Simulation summary

According to r²SCAN, intermetallic LiMn3Pt (#19) has a calculated band gap of 0.00 eV.
At the r2SCAN+U level, Ba2NdFeO5 (barium neodymium iron oxide) (#46) shows a mass of O2 liberated in step 1 per unit mass of starting material of 1.3 %.